Calculated properties

When a (111) slab of cubic CdF2 (19.0 Å thin film) is calculated with HSE06@PBE, the electron affinity is 4.98 eV. As measured, CdF2 (fluorite, Fm-3m) has an electron affinity of 4 eV (single crystal, photoemission yield).

We ran HSE06@PBE on a (010) slab of BaSe2 in C2/c, monoclinic (4.8 Å thin film) and found that its electron affinity is 3.59 eV.

When a (101) slab of defect stannite In2ZnSe4 (10.2 Å thin film) is calculated with PBEsol, the electron affinity is 4.67 eV.

When an ultrathin sheet of Sn3Se5S is calculated with PBEsol (remark: doubtful), the electron affinity is 5.20 eV.

When a (010) slab of GeSiO4 in Cmmm, orthorhombic (9.2 Å thin film) is calculated with PBE, the electron affinity is 5.58 eV.

When a (100) slab of Al5PAs4 in Imm2, orthorhombic (6.0 Å thin film) is calculated with PBEsol, the electron affinity is 5.17 eV.

When a sheet of 2H-WTe2 in P63/mmc (4 layers) is calculated with LDA, the electron affinity is 3.98 eV.

We ran PBE on the (10-10) surface of hexagonal-diamond Ge in P63/mmc (10.4 Å film, hydrogen-capped) and found that its electron affinity is 3.58 eV.

We ran revPBE+D3(BJ) on a (0001)-oriented slab of Si3N4 (~7 Å thick) and found that its electron affinity is 3.72 eV.

We ran HSE06@PBE on the (100) surface of Al3P2As in Pmn21 (5.9 Å film) and found that its electron affinity is 4.91 eV.

When a (0001) slab of quartz (SiO2) in P3221, trigonal (9.1 Å thin film) is calculated with PBEsol, the electron affinity is 4.67 eV. Experiment gives SiO2 (phase not stated) an electron affinity of 0.9 eV.

We ran HSE06@PBE on a (110) slab of MgO in F-43m, cubic (8.2 Å thin film) and found that its electron affinity is 2.46 eV. As measured, MgO (Fm-3m) has an electron affinity of 1 eV.